Simulation summary

Crystal & Space group & Case & Functional & Result \\
\hline
TlHSnF6 & P1 & - & DD-r2SCANH & computed band gap 7.75 eV \\
FePt2Ni2 & C2/m & - & PBEsol+SOC & magnetic moment per atom 0.87 Bohr magnetons per atom \\
Zr3N2 & R-3m, No. 166 & at 1.5 gigapascals & GGA-PBEsol & volume 14.1 Å³ per atom \\
W4Se5Te3 & P3m1, No. 156 & - & rVV10 & VRH shear modulus G 32.08 GPa; E_VRH 78.53 GPa; single-crystal elastic constant C11 155.1 GPa; single-crystal elastic constant C12 31.90 GPa; single-crystal elastic constant C13 14.13 GPa \\